First-principles data

Cd₂Si₂AsP₃ (30-1) (C2, #5) by DFT (r2SCAN) => ionization potential 5.43 eV
Ruddlesden-Popper Ba2SnO4 (I4/mmm), (001) surface by r²SCAN+rVV10 => surface energy 0.70 J/m²
Ce3BiTe2 (P-3m1) by r²SCAN+rVV10 => net magnetic moment 0.17 μB per atom
TmScB₂O₆ (10-14) (R-3, #148) by DFT (r2SCAN) (remark: 4f levels left out) => ionization potential 6.79 eV
V₃Sc₂O₈ (021) (C2, #5) by DFT (r2SCAN) (remark: may be polar) => surface energy 0.99 J/m²
ordered Mg₀.₂Zn₀.₈Te (P3m1, #156) by Boltzmann equation in r²SCAN => ratio of the best direction's lattice thermal conductivity to the worst's at 300 K by the Boltzmann equation in r2SCAN 1.54, lattice thermal conductivity in its worst direction at 300 K by the Boltzmann equation in r2SCAN 7.65 W/(m K), mean width of the phonons, as a share of their frequency, at 300 K by the Boltzmann equation in r2SCAN 0.95 %, mean lattice thermal conductivity at 300 K by the Boltzmann equation in r2SCAN 10.38 W/(m K)
Na3Cd11 (Immm), wavelength: 950, thickness: 10 by r²SCAN+rVV10 => yellowness b* 2, chroma C* 2, share of sunlight that a flat surface absorbs 22 %, transmittance of daylight through a film 10 nm thick 25 %, width of the hyperbolic range of photon energy 0.00 eV, contrast of the reflectance between polarisations at 950 nm 7 points
La₂Ba₂Se₅ (Cmce, #64) by r²SCAN with independent particles and HSE06's gap, at long wavelengths => long-wave birefringence by independent particles 0.040, long-wave refractive index by independent particles 2.53
Mn₉Zn₃O₁₆ (P-4m2, #115) by r²SCAN+rVV10 => lowest optical vibration at Γ 91 cm⁻¹
FeTi₂O₁₀P₂ (P2₁/c, #14) by r²SCAN+U => density 3.54 g/cm³, energy above competing phases -7 meV/atom
Y₆As₅S (C2/m, #12) by linear response in r²SCAN => electron-phonon coupling λ 0.15
BaSb₂B₂O₇ (0001) (R32, #155) by DFT (r2SCAN) (remark: may be polar) => surface energy 1.56 J/m²